Calculated properties

Crystal & Symmetry & System & Functional & Remark & Effective activation energy of Lu vacancy diffusion along the c axis at 300 °C (formation + migration) [eV] & Effective activation energy of Si vacancy diffusion along the c axis at 300 °C (formation + migration) [eV] & Effective activation energy for diffusion along c via the Lu antisite-vacancy pair at 300 °C (formation + migration) [eV] & Effective diffusion activation energy parallel to c at 300 °C, divacancy mechanism, including formation and migration terms [eV] & Effective activation energy of Lu interstitial diffusion along the c axis at 300 °C (formation + migration) [eV] & Effective activation energy of Si interstitial diffusion along the c axis at 300 °C (formation + migration) [eV] \\
\hline
LuSi & Cmcm & Si-rich by 0.2 at.% & RPBE + dilute-defect thermodynamics & the same calculation in r2SCAN missed its lab check on diffusion in compounds & 2.72 & 3.85 & 10.58 & 4.28 & 8.93 & 2.86 \\